Crystal	Case	Functional	Remark	Result
Si(100)-(2×1) fully terminated by H–Si–Si–NH₂ dimers, all oriented the same way along the row	reaction N-H* + Si2Cl6 → N-Si(SiCl3)Cl2* + HCl (first ligand exchange; SiCl3 = trichlorosilyl), 1.18 nm² supercell	r2SCAN+rVV10	-	zero-point correction to the barrier height measured from the adsorbed reactants -0.10 eV; ΔZPE (separated reactants → transition state) -0.01 eV; ZPE contribution to the adsorption energy of the intact reactant 0.10 eV; ΔZPVE from isolated reactants to isolated products -0.10 eV
H/Si(001)-(2×1), H-covered everywhere but the reaction site	reaction SiH2CH3* → SiH* + CH4(g) (elimination from an adsorbed fragment; the group's CH3 leaves with one of its own H atoms) at the two atoms of one dimer (Ge-SiH2CH3 and Ge-H), 2.36 nm² surface cell	r2SCAN+rVV10	-	ZPE correction to the barrier -0.07 eV; ZPE contribution to the reaction energy, taken to the separated products -0.02 eV
α-cristobalite SiO₂(101) at a single-silanol coverage of 4.9 groups/nm²	etch step (*O)3ZrF + HCl(g) → (*O)2ZrClF···*OH (HCl adding across the Zr-O back bond; Zr in place of the reacting Si atom), 1.63 nm² surface cell	r2SCAN+rVV10	a lower adsorbed state, with the proton already passed, may exist	ΔZPE‡ (relative to the adsorbed state) -0.04 eV; change in zero-point energy upon adsorption, before reaction 0.05 eV
otherwise unpassivated Ge(001)-(2×1)	reaction GeH2* → Ge* + H2(g) (elimination from an adsorbed fragment; the group's H leaves with one of its own H atoms) bridging neighbouring atoms of two dimers in one row (Ge and Ge), 2.56 nm² surface cell	r2SCAN+rVV10	other bonds change too; the surface rearranged as it relaxed	ZPE correction to the barrier -0.10 eV; ZPE contribution to the reaction energy, taken to the separated products -0.12 eV
amorphous Si₃N₄ slab bearing 4.3 NH₂ and 4.3 NH per square nanometer of surface	etch step (*N)3Si(NH2) + H2O(g) → (*N)2Si(NH2)(OH) + *NH (H2O breaking the Si-N back bond), reacting Si initially has N nearest neighbors at 1.73, 1.73, 1.79 and 1.79 Å and loses its bond to the one at 1.79 Å, 1.16 nm² cell	r2SCAN+rVV10	one patch of a glass that a learned potential made; one site of one small amorphous model; the surface is metastable, as it has a lower form	ΔZPE‡ (relative to the adsorbed state) -0.09 eV; ΔZPE (separated reactants → TS) 0.03 eV; change in zero-point energy upon adsorption, before reaction 0.12 eV